First-principles data

Compound & Case & Functional & Remark & Result \\
\hline
amorphous 10:1:1 indium-gallium-zinc oxide & O atom (bonded to 2 In and 1 Zn at 2.01 to 2.17 Å), quenched sample no. 2, free of defects & r2SCAN with semicore states & such values missed their lab check; a learned potential made the glass & C_Q (e²qQ/h) of ¹⁷O 3.19 MHz \\
amorphous 2:1:2 indium-gallium-zinc oxide & O atom (bonded to 1 In, 1 Ga and 1 Zn; to 1 In, 2 Ga and 1 Zn without the defect; 1.58 Å from the defect) at an O vacancy holding two H (charge +2; as one H on metal and a hydroxyl; the missing O was bonded to 2 In, 1 Ga and 1 Zn; nearest metals Zn at 1.9 Å, In at 2.2 Å, Ga at 2.4 Å, In at 2.6 Å and Zn at 3.2 Å) & r²SCAN & such values missed their lab check; a learned potential made the glass & C_Q (e²qQ/h) of ¹⁷O -3.48 MHz; EFG tensor asymmetry 0.53 \\
a-GaZnO (Ga:Zn = 1:5) & O atom (bonded to 5 Zn; 2.91 Å from the defect) at an O vacancy (charge +2; the missing O was bonded to 4 Zn; nearest metals Zn at 2.1 Å, Zn at 2.3 Å, Zn at 2.3 Å, Zn at 2.4 Å and Zn at 2.9 Å) & r²SCAN & such values missed their lab check; a learned potential made the glass & C_Q (e²qQ/h) of ¹⁷O 2.51 MHz; EFG tensor asymmetry 0.84 \\
amorphous In-Ga-Zn oxide (In:Ga:Zn = 3:1:1) & O atom (bonded to 2 In and 1 Ga at 1.84 to 2.14 Å), defect-free, quenched sample 1 & HSE06 on r2SCAN geometries & such values missed their lab check; a learned potential made the glass & C_Q (e²qQ/h) of ¹⁷O 5.09 MHz \\
amorphous InGaZnO4 (cooled at 3 K/ps) & O atom (bonded to 2 Ga and 2 Zn; 2.83 Å from the defect) at an O vacancy holding one H (charge +1; as H on metal; the missing O was bonded to 2 In, 1 Ga and 1 Zn; nearest metals In at 2.1 Å, Zn at 2.2 Å, Ga at 2.2 Å, In at 2.8 Å and Ga at 3.3 Å) & HSE06 on r2SCAN geometries & such values missed their lab check; a learned potential made the glass; includes a lasting rearrangement of the glass & C_Q (e²qQ/h) of ¹⁷O 3.04 MHz \\
a-InZnO (In:Zn = 1:3) & O atom (bonded to 1 In and 3 Zn at 1.99 to 2.25 Å), quenched sample no. 3, free of defects & r2SCAN with semicore states & such values missed their lab check; a learned potential made the glass & C_Q (e²qQ/h) of ¹⁷O 1.65 MHz \\
amorphous 2:1:1 indium-gallium-zinc oxide & O atom (bonded to 2 In and 1 Ga; 3.75 Å from the defect) at an O vacancy holding two H (charge +2; as one H on metal and a hydroxyl; the missing O was bonded to 1 In, 1 Ga and 2 Zn; nearest metals In at 1.8 Å, Zn at 2.0 Å, Zn at 2.2 Å, Ga at 2.4 Å and Zn at 3.6 Å) & LAK on r2SCAN geometries & such values missed their lab check; a learned potential made the glass & C_Q (e²qQ/h) of ¹⁷O 5.40 MHz \\
amorphous In-Ga-Zn oxide (In:Ga:Zn = 5:1:6) & O atom (of a hydroxyl; neighbours Zn at 1.99 Å (which has 4 O), In at 2.28 Å (6 O), In at 2.38 Å (4 O); H at 0.975 Å; 0.97 Å from the defect) at interstitial H (charge -1; as a hydroxyl; nearest metals Zn at 2.4 Å, In at 2.6 Å, In at 2.8 Å, In at 2.9 Å and In at 3.1 Å) & r²SCAN & such values missed their lab check; a learned potential made the glass; metals trap two of the electrons, and in HSE06 such forms are almost never as stable as charge +1; includes a lasting rearrangement of the glass & C_Q (e²qQ/h) of ¹⁷O -5.44 MHz; EFG tensor asymmetry 0.57 \\